Computed values

According to RPBE on rescaled rev-vdW-DF2 geometries, W_Ni in NiAl(110) (Al/Ni-terminated, site depth 0.2 Å) (remark: the same calculation in rev-vdW-DF2 missed its lab check on pure metals) has a substitution energy (W taken from solid W, Ni returned to ferromagnetic solid Ni) of 2.40 eV and a segregation energy (from the like site 4.2 Å deep, negative if this site is favored) of 0.07 eV.

At the PBEsol ΔSCF on HSE06 geometries level, a Si atom (bonded to 4 C at 1.88 to 1.89 Å; 6.4 Å into the 4H-SiC from the interface at the C face (000-1) of 4H-SiC) in a stack of nitrided SiO2 layer on the basal faces of 4H-SiC (remark: atoms' shifts narrowly missed their lab check; one small model of the interface; the frozen core made Si's shifts 12% too large in test molecules) shows a core-level Si 2p binding-energy shift (relative to the mean line inside the 4H-SiC) of 0.01 eV, an initial-state part of the Si 2p shift (relative to the mean line inside the 4H-SiC) of 0.01 eV and a final-state (screening) part of the Si 2p shift (relative to the mean line inside the 4H-SiC) of 0.00 eV.

According to ωB97X-D3(BJ), gaseous TiBr3 (name: titanium tribromide) has a harmonic wavenumber (mode 1 of 6 in ascending order) of 64 cm-1, a harmonic wavenumber (mode 2 of 6 in ascending order) of 64 cm-1, a harmonic wavenumber (mode 3 of 6 in ascending order) of 72 cm-1, a harmonic wavenumber (mode 4 of 6 in ascending order) of 232 cm-1, a harmonic wavenumber (mode 5 of 6 in ascending order) of 415 cm-1 and a harmonic wavenumber (mode 6 of 6 in ascending order) of 415 cm-1.

According to PBEsol ΔSCF on r²SCAN+rVV10 geometries, a Cl atom (bonded to Ti of the surface) of reacted SiHCl3 (split into Cl2HSi (on Ti) and Cl (on Ti)) on clean (100) surface of TiN (adsorbed at an areal density of 0.86/nm²) (remark: not checked against measurements; other products may be lower) has a core-level Cl 2p3/2 binding-energy shift (relative to Cl bonded to Si in gaseous SiHCl3, after adding the adsorbate-free surface's work function) of -5.69 eV.

At the r²SCAN on HSE06 geometries level, a W_i center in baddeleyite-type hafnium(IV) oxide (charge -3, spin 1/2, about C1 symmetry, nucleus: O with 3 Hf at 2.01 to 2.15 Å, 3.14 Å from the atom with the most spin) (remark: this charge is never the stable one; in a test radical the isotropic part was over 25% off the all-electron value) shows an isotropic ¹⁷O hyperfine coupling a of -19.8 MHz and an axial ¹⁷O hyperfine coupling b (A∥ = a + 2b) of -5.80 MHz.

At the LAK on r²SCAN geometries level, a Zn atom (bonded to 4 O; 3.96 Å from the defect) at an O vacancy holding two H (charge +2; as one H on metal and a hydroxyl; the missing O was bonded to 1 In, 1 Ga and 2 Zn; nearest metals Ga at 1.8 Å, In at 2.1 Å, Zn at 2.4 Å, Zn at 2.5 Å and In at 3.5 Å) in amorphous phase of InGaZnO4 (270 K/ps quench) (remark: such values missed their lab check; a learned potential made the glass) shows a quadrupole coupling C_Q of ⁶⁷Zn of 24.3 MHz.

According to r²SCAN+rVV10, a single Ru adatom on Mo(110) has a distance to the nearest Mo atom (at the easiest hop's saddle) of 2.32 Å, a height above the clean surface's outermost atom (at the easiest hop's saddle) of 1.80 Å, a Bader charge (at the easiest hop's saddle) of -0.56 e and a magnitude of its Hirshfeld spin moment (at the easiest hop's saddle) of 0.38 μB.

According to optB88-vdW//r²SCAN+rVV10, the reaction HfCp(NMe2)3 → C11H22HfN3* + H* (by C-H scission; HfCp(NMe2)3 = (cyclopentadienyl)tris(dimethylamido)hafnium) at a full inhibitor layer of hexafluoroacetylacetone (enol) (bound by Hhfac → C5HO2F6* + ½ H2; 2.0 per nm²), less one molecule per cell, on bare tungsten(110) (1.48 nm² of surface per supercell) (remark: not checked against measurements; an unconfirmed saddle) has a transition-state energy (relative to the separated reactants) of -1.23 eV, an activation barrier (from the adsorbed state) of 1.16 eV and a shift of the transition-state energy by the inhibitor (inhibited less uninhibited surface, each at its best site) of 1.29 eV.

At the harmonic transition-state theory on r²SCAN+rVV10//rev-vdW-DF2 level, the reaction cyclo[C(CHCH2)CHCHCHCHCH]* → cyclo[C(CHCH)CHCHCHCHCH]* + H* on Ru(0001) (remark: the same calculation in rev-vdW-DF2 missed its lab check on barriers) shows a log10 of the forward rate constant in s⁻¹ (200 °C) of 8.8, a log10 of the forward rate constant in s⁻¹ (300 °C) of 9.5, a log10 of the forward rate constant in s⁻¹ (400 °C) of 10.1, a log10 of the backward rate constant in s⁻¹ (300 °C, per site at unit coverages) of 6.4 and a log10 of the reaction probability per collision from the gas (300 °C) of 0.0.

At the r²SCAN+rVV10 level, a free-standing (-101) slab of monoclinic (P21/c) ZrO2 with 8 cation layers (no adsorbates) (remark: not checked against measurements) shows a surface energy (mean of both faces) of 1.65 J/m2, an energy relative to the bulk monoclinic (P21/c) phase of 456.6 meV per cation and a magnitude of the difference between its faces' vacuum levels of 0.00 eV.

According to TASK on r²SCAN geometries, InGaZnO4:Ge (R3m) at a doping concentration of 7.7×10²⁰ cm⁻³ (6.25% of In replaced) (crystalline, Ga and Zn in distinct layers, ordered neutral dopants, lattice constants fixed at pristine r2SCAN values, SOC neglected) (remark: not checked against measurements) has a Fermi level above the conduction band edge of 0.913 eV.

According to r²SCAN with HSE06 band edges, a Li_Si center in diamond cubic elemental silicon (growth conditions chosen to minimise the dopant's formation energy, chemical potentials of -0.42 eV (Li) and 0 eV (Si) referenced to the elements) (remark: not checked against measurements) has a formation energy with Fermi level at valence band top (charge +1) of 3.25 eV, a formation energy with Fermi level at valence band top (charge 0) of 3.52 eV, a formation energy with Fermi level at valence band top (charge -1) of 4.24 eV, a formation energy with Fermi level at valence band top (charge -2) of 5.40 eV and a formation energy with Fermi level in mid gap of 3.52 eV.

According to r²SCAN+rVV10 + harmonic transition-state theory on rescaled rev-vdW-DF2 geometries and vibrations, inward diffusion of B at the Ru/Si-terminated CsCl-type RuSi(110) surface (boron coverage 1.4 nm⁻², from the most favorable site on the surface to the most favorable one at most 2.15 Å beneath it) (remark: not checked against measurements) has a log10 of the rate constant in s⁻¹ (200 °C) of 11.0, a log10 of the rate constant in s⁻¹ (300 °C) of 11.4 and a log10 of the rate constant in s⁻¹ (400 °C) of 11.6.

According to scalar-relativistic r²SCAN, an isolated pair of neutral Be and K atoms (lowest electronic state found, relative to the separate atoms) (remark: not checked against measurements) has an interaction energy (2.2 Å apart) of 1.070 eV, an interaction energy (2.4 Å apart) of 0.551 eV, an interaction energy (2.6 Å apart) of 0.182 eV, an interaction energy (2.8 Å apart) of -0.125 eV and an interaction energy (3 Å apart) of -0.290 eV.

At the LAK on r²SCAN geometries level, an In atom (bonded to 5 O; to 6 O without the defect; 2.59 Å from the defect) at an O vacancy (charge +2; the missing O was bonded to 4 In; nearest metals In at 1.9 Å, In at 2.3 Å, In at 2.6 Å, In at 2.8 Å and In at 3.0 Å) in amorphous In2O3 (remark: such values missed their lab check, which had only other elements; a learned potential made the glass) shows a quadrupole coupling C_Q of ¹¹⁵In of -156 MHz.

At the LAK + defect scattering theory level, a Mg_Sc center in scandium trialuminide (space group Pm-3m, cubic) (remark: not checked against measurements) shows a residual resistivity in the dilute limit of 7.05 μΩ cm per at.%.

At the rev-vdW-DF2//r²SCAN+rVV10 level, the reaction O-H* + O-SiH(NMe2)2* → (O)2SiH(NMe2)* + HNMe2 (later ligand exchange; following O-H* + SiH(NMe2)3 → O-SiH(NMe2)2* + HNMe2; the grafted Si is bonded to one O of the surface) on amorphous SiO2 surface bearing 4.1 OH groups per nm² (slab model with a 1.45 nm² lateral cell) (remark: r2SCAN+rVV10 missed its lab check on barriers; one patch of a glass that a learned potential made) shows an activation barrier of 0.52 eV and a reverse barrier (from the adsorbed products) of 0.58 eV.

At the r2SCAN meta-GGA level, an O atom (neighbours Ga at 1.84 Å (which has 4 O), Ga at 1.88 Å (4 O), Zn at 1.98 Å (4 O); 3.63 Å from the defect) at an O vacancy (charge 0; the missing O was bonded to 2 Ga and 1 Zn; nearest metals Ga at 1.3 Å, Ga at 1.3 Å, Zn at 3.0 Å, Zn at 3.0 Å and Zn at 3.5 Å) in amorphous multicomponent oxide with In, Ga and Zn cations in a mole ratio of 1:3:6 (remark: not checked against measurements; a learned potential made the glass; includes a lasting rearrangement of the glass; with the core hole its sign may differ) shows an initial-state O 1s binding-energy shift (relative to its element's mean in the defect-free film) of -0.11 eV and an initial-state O 1s binding-energy shift (relative to the same atom without the defect) of -0.74 eV.

At the r²SCAN+rVV10 level, a free-standing (100) slab of polar orthorhombic (Pca21) Hf0.5Zr0.5O2 with 6 cation layers (polar axis c, Hf and Zr in alternate planes, 1×2 cell, bare, doped with 1 La for Hf and 1 interstitial H per 51 Å² cell, dopants in the middle layers) (remark: not checked against measurements) shows a mean effective coordination number of La of 6.8, a mean bond length of La of 2.396 Å, a mean Bader charge of La of 2.16 e, a shortest distance from La to H of 2.64 Å and a mean change in the bond vectors far from the dopants of 0.07 Å.

At the rev-vdW-DF2 level, the elementary step Al(C2H5)Cl2* → AlCl2* + C2H5* on CoAl(110) with mixed Al/Co termination (remark: this method missed its lab check) shows an activation barrier from the adsorbed reactant of 0.46 eV and an energy of the transition state relative to the gas-phase reactant of -1.40 eV.

At the RPBE on r²SCAN+rVV10 geometries level, one Cr atom on free-standing graphene with a six-atom hole (one ring) whose 6 rim atoms each carry one F (remark: not checked against measurements; a trap on the path costs more to leave) shows a barrier to pass through the sheet from where it lands of 0.55 eV.

At the PBE0-D3(BJ) level, the gas-phase reaction YCp2(tBu) → YCp2 + tBu shows a Y-C distance to the leaving ligand in the reactant of 2.396 Å, a total Wiberg-Mayer bond order to the leaving ligand of 0.64, a relaxed force constant of the bond that breaks of 134 N/m, a Bader charge on the leaving ligand in the reactant of -0.64 e and an electronic dissociation energy to unrelaxed fragments of 275 kJ/mol.

At the r²SCAN-D4/SMD//B3LYP-D4 level, the aqueous cleavage of the Ge-Ge bond of Ge(GeH3)2(OH)-GeH3 (a cluster model of germanium) by F⁻ (3 further explicit waters, etchant at 1 mol/L, direct path with no adduct) (remark: this method missed its lab check) shows a Gibbs energy of the reactant complex relative to the separated reactants (25 °C) of 21.9 kJ/mol, a Gibbs energy of the intermediate relative to the separated reactants (with the bond broken and a new group on the center, 25 °C) of 108.5 kJ/mol, a Gibbs energy of the second transition state relative to the separated reactants (H transfer, 25 °C) of 112.0 kJ/mol and a Gibbs energy of the product complex relative to the separated reactants (25 °C) of 52.7 kJ/mol.

At the r2SCAN meta-GGA level, ZrO2 (polar orthorhombic Pca2₁) doped with Dy on 6.25% of the cation sublattice and charge-balanced by vacancies on 1.56% of O sites (σ = 0, Zr30Dy2O63 SQS (one configuration), monodomain, direction 1 = longest axis, direction 3 = +P defined from the fluorite structure) (remark: not checked against measurements) shows an elastic constant C44 of 80 GPa, an elastic constant C55 of 71 GPa and an elastic constant C66 of 106 GPa.